DFT results

Rb2CdF2Br2 [I4/mmm] by DFT (r2SCAN) => density 4.474 g/cm³, mean distance to the nearest neighbour 2.631 Å, lattice constant a 4.674 Å, lattice constant c 16.35 Å, mean distance from the Br site to its first shell of neighbours 2.676 Å